Measurements on unstrained VPt3 (phase not stated) find an ordered moment of 1 μB (for V, 1.7 K, atomically ordered). According to GGA-PBEsol, TiAl3-type VPt₃ (biaxial ε_∥ = +1.5%, (100) plane) has a N(E) within ~0.2 eV of E_F of 0.924 states/eV per atom, an average v_F of 3.158 10⁵ m/s, a spin polarisation near the Fermi level of 27.67 %, a highest spin moment of any atom of 0.570 Bohr magnetons, an elastic strain energy of 6.286 meV atom⁻¹ and an avg. in-plane stress (+ = tension) of 4.796 GPa. According to GGA-PBEsol, Nb₂TaSiGe₅ in C2 (biaxial ε_∥ = -1.2%, (001) plane) (remark: doubtful) has a N(E) within ~0.2 eV of E_F of 0.398 states/eV per atom. At the r2SCAN meta-GGA level, Pt₃Ni₇ in Amm2 shows a N(E) within ~0.2 eV of E_F of 1.160 states/eV per atom, a spin polarisation near the Fermi level of -78.14 % and a highest spin moment of any atom of 0.871 Bohr magnetons. According to r²SCAN+SOC, Ti₂BAs in Cmcm (in the unit cell of Zr₂BAs) has a N(E) within ~0.2 eV of E_F of 0.518 states/eV per atom. At the HSE06 hybrid DFT level, indium monobismuthide in P4/nmm (biaxial ε_∥ = +0.8%, (110) plane) (remark: doubtful: the k-mesh, or the interpolation on it, may be too coarse) shows a N(E) within ~0.2 eV of E_F of 0.115 states/eV per atom. At the GGA-PBEsol level, RhPt₃ in Pm3̄m shows a N(E) within ~0.2 eV of E_F of 1.765 states/eV per atom and an average v_F of 3.561 10⁵ m/s. According to DFT-LDA, hexagonal tungsten monocarbide (-2.4% axial strain in the [11̄00] direction) has a N(E) within ~0.2 eV of E_F of 0.142 states/eV per atom, an elastic strain energy of 11.44 meV atom⁻¹ and a σ_uniaxial (tensile > 0) of -15.80 GPa. At the OFR2 level, D019 Ni₃Sn (+3% axial strain in the [112̄0] direction) shows a N(E) within ~0.2 eV of E_F of 0.655 states/eV per atom.